Computed values

We ran optB88-vdW//rev-vdW-DF2 on Al(CH3)2Cl* → Al(CH3)2* + Cl* on Al/Co-terminated CoAl(110) with 3.3 preadsorbed PF3 per nm² (0.91 nm² cell) (remark: the same calculation in rev-vdW-DF2 missed its lab check on clean surfaces' barriers; the saddle is mainly another motion than the bond's breaking; the clean surface's value is doubtful) and found that its ΔETS relative to the clean surface (gas-phase reference for both) is 0.35 eV.

We ran DFT (r2SCAN) on the 12 O atoms (those within 4 Å of the defect) at interstitial H (charge -1; as H on metal; nearest metals Zn at 1.6 Å, In at 2.2 Å, Zn at 2.4 Å, Zn at 3.1 Å and In at 3.3 Å) in amorphous In-Zn oxide (In:Zn = 1:2) (remark: not checked against measurements; a learned potential made the glass; usually not the lowest form at this charge; without the cell's charged background, about 0.2 eV higher per unit of positive charge) and found that its average initial-state O 1s core-level binding energy shift relative to the same atoms in the defect-free structure is -0.15 eV.

When S on O's site next to interstitial O in α-quartz SiO2 [P3221] (charge +1, spin 1/2, about C1 symmetry, nucleus: O with 2 Si at 1.62 Å, 3.07 Å from the atom with the most spin) is calculated with hybrid DFT (HSE06), the ¹⁷O Fermi contact term is -12.3 MHz, the ¹⁷O dipolar hyperfine coupling T (A∥ = a_iso + 2T) is -3.01 MHz, the ¹⁷O quadrupole coupling constant is -5.25 MHz, the asymmetry parameter η is 0.36, the site spin magnetisation (Voronoi-cell integration) is 0.023 electrons and the PAW-sphere s spin population of the atom is 0.002 electrons.

We ran r2SCAN on r2SCAN+rVV10 geometries on the reaction Si-F + H2S → Si-SH + HF of one molecule with one Si-F bond in fluorosilicate glass (SiOF) with 7 atomic percent fluorine (model composition Si36F8O68) (at one 1.58 Å bond picked as typical, with the attacked Si bonded to F at 1.58, O at 1.60, O at 1.62 and O at 1.62 Å, and the leaving F to 1 Si) (remark: barely checked against measurements; the glass is a bond-switching model; probably about 0.2 eV too low, to judge by coupled cluster on molecules) and found that its TS energy (relative to the isolated molecule and bare glass) is 2.09 eV and its transition-state energy above the molecule's lowest state beside the bond is 2.25 eV.

When the reaction Al(CH3CH(CH2)CH3)* + H* → Al* + CH3CH(CH3)CH3* on Al-terminated D023-ZrAl3(110) is calculated with rev-vdW-DF2 (remark: this method puts whole depositions too far uphill), the reaction energy E_rxn, non-interacting separate adsorbates is -0.14 eV.

When Be substituting for Ir in amorphous Ir45Ta55 (mean over sites) is calculated with DFT (r2SCAN) (remark: not checked against measurements; a learned potential made the glass; only 2 sites gave a value), the substitutional energy with respect to bulk beryllium and bulk iridium is 0.79 eV.

We ran PW6B95-D3(BJ) on a saddle from the learned potential OrbMol-v2 on the gas-phase protolysis Rh(hfac)(CO)2 + (CH3)2NNH2 → Rh(CH3N(CH3)NH)(CO)2 + Hhfac (Hhfac: hexafluoroacetylacetone (enol), hfac: hexafluoroacetylacetonate) (remark: not checked against measurements; DFT didn't confirm this saddle) and found that its TS electronic energy relative to the isolated reactants (singlet surface, step 2 of 2) is 19.3 kJ mol⁻¹.

When 6L WSe2 (AbA/CaC/AbA/BcB/CaC/AbA) (sites lettered from the bottom, anions in capitals) is calculated with HSE06 on r2SCAN+rVV10 geometries (remark: not checked against measurements), the wavefunction weight on layer 5 from the bottom at the conduction band edge Ec is 4 % and the wavefunction weight on layer 6 from the bottom at the conduction band edge Ec is 1 %.

When cleavage through a sheet of Si on Al sites in the (01-12) plane of Al2O3 [R-3c] (corundum-type structure, 2.05 Si per nm² or 1 per 2 primitive cells of the plane, neutral cell, cut between atomic planes 1.35 Å apart, with O outermost on both sides, with Si on the relaxed surface after cleaving) is calculated with DFT (r2SCAN), the Si Bader charge is 2.43 e, the d_min(Si-O) is 1.689 angstrom, the Si height above the topmost host atom is -0.18 angstrom and the local magnetic moment on Si is 0.29 μ_B.

When a slab model of the orthorhombic Pca21 Hf0.5Zr0.5O2 (101) surface (free-standing, 8 cation layers) (polar axis c, Hf and Zr in alternate planes, with 4 H2O taken up on each face and 1 × (H⁺ taken off on the positive face and H⁺ added on the negative face) per 37 Å² cell) is calculated with PBEsol on r2SCAN+rVV10 geometries (remark: not checked against measurements; the bare film is only metastable), the ΔE_ads per cell for H2O on the clean film (negative for exothermic adsorption) is -11.127 eV.

When an isolated Co adatom on Cu(110) under 3% biaxial compressive strain is calculated with RPBE (remark: not checked against measurements), the ΔE_hop, second easiest direction is 1.210 eV and the exchange diffusion barrier with a surface atom is 0.188 eV.

When the 5-cation-layer CeO2(111) slab (fluorite, Fm-3m) in vacuum (with 2 × (O added as a peroxide) on each face per 51 Å² cell) is calculated with r2SCAN+rVV10 (remark: not checked against measurements; rough), the triplet–singlet energy difference (positive when the singlet is lower) is 1.7 eV.